Holes trapped by the film itself in N₅₇.₁₄Si₄₂.₈₆ glass (site-averaged) was studied in r²SCAN (remark: the same calculation in HSE06 failed its lab check in oxides; a learned potential made the glass), where its trap level E_t − E_v (+/2+) equals -0.43 eV, its trap level E_t − E_v (0/+) equals -0.13 eV and its trap level E_t − E_v (0/2+) equals -0.27 eV.
Within HSE, a Cu substitutional on Ta in O₇₁.₄₃Ta₂₈.₅₇ glass (site-averaged) (remark: this method failed its lab check; a learned potential made the glass) is found to have a trap level E_t − E_v (3-/2-) of 1.62 eV, a trap depth E_c − E_t (3-/2-) of 3.26 eV, a trap level E_t − E_v (4-/3-) of 4.09 eV, a trap depth E_c − E_t (4-/3-) of 0.79 eV, a trap level E_t − E_v (3-/-) of 1.94 eV and a trap depth E_c − E_t (3-/-) of 2.94 eV.
Within HSE, a Mg substitutional on Hf in O₆₆.₆₇Hf₃₃.₃₃ glass (site-averaged) (remark: this method failed its lab check; a learned potential made the glass; the carrier often lies away from the defect) is found to have an acceptor ionization energy (-/0) of 2.37 eV, a trap depth E_c − E_t (-/0) of 3.25 eV, a trap level E_t − E_v (2-/0) of 1.84 eV and a trap depth E_c − E_t (2-/0) of 3.77 eV.
Electrons trapped by the film itself in amorphous InGaZnO4 (arithmetic mean over sites) was studied in r²SCAN (remark: the same calculation in HSE06 failed its lab check; a learned potential made the glass; only 1 of 6 sites gave a value), where its acceptor ionization energy (-/0) equals 2.28 eV, its trap level E_t − E_v (2-/-) equals 2.17 eV and its trap level E_t − E_v (2-/0) equals 2.22 eV.